Computed values

| compound | space group | system | method | result |
|---|---|---|---|---|
| Hf3V4N8 | P63/mmc | - | DFT-HSE06 | computed band gap 0.34 eV |
| Bi2OI4 | P-1 | (1-10) facet | r²SCAN+rVV10 | E_surf 0.16 J/m^2 |